Simulation summary

Task: estimate the DFT (PBEsol) result for trigonal Na2LaAgI6 (#164).
Answer: ε_∞ (isotropic average) 2.873, zero-frequency electronic refractive index (directional average) 1.695 and birefringence (n_e − n_o) 0.121

Q: What does DFT (r2SCAN) give for tetragonal LiBaAlBi2 (#119)?
A: The calculated lowest direct band-gap energy E_dir is 0.268 eV.

Task: estimate the rVV10 result for trigonal SnHfS2Se2 (#156).
Answer: ΔH_f -0.93 eV atom⁻¹

Task: estimate the hybrid DFT (HSE06) result for rhombohedral MgLu2GeO6 (#148).
Answer: calculated band-gap energy 6.32 eV